Ba3Fe2InO9 (barium iron indium oxide) in P-3m1, no. 164; r2SCAN+U; barium 5p occupation number per atom 5.9; normalized first moment of the occupied Ba 5p projected density of states about EF -10.08 eV; iron 3d occupation number per atom 5.6; normalized first moment of the occupied Fe 3d projected density of states about EF -5.66 eV; indium 5s occupation number per atom 0.5; normalized first moment of the occupied In 5s projected density of states about EF -5.76 eV
Ca-La-Ag-Al compound CaLaAgAl in F-43m, no. 216; DFT (r2SCAN); reflectivity at 450 nm 58 %; reflectivity at 550 nm 59 %; reflectivity at 633 nm 54 %; reflectivity at 650 nm 54 %
Sr-Ca-Ga compound Sr2Ca3Ga2 in C2/m, no. 12; DFT (r2SCAN); intraband plasma frequency 2.73 eV; √⟨v_F²⟩ 3.45 ×10⁵ m/s; ρλ 27.2 ×10⁻¹⁶ Ω m²; min. plasma freq. 1.28 eV; maximum Drude plasma frequency 3.83 eV; ρ × λ (best axis) 15.9 ×10⁻¹⁶ Ω m²
Sc-Cu-Ga compound Sc4Cu3Ga in R-3m, no. 166; DFT (r2SCAN); ε2^inter(0.5 eV) 33; ε2^inter(0.75 eV) 13; ε2^inter(1 eV) 8.7; ε2^inter(1.25 eV) 9.8; ε2^inter(1.5 eV) 9.7; ε2^inter(2 eV) 11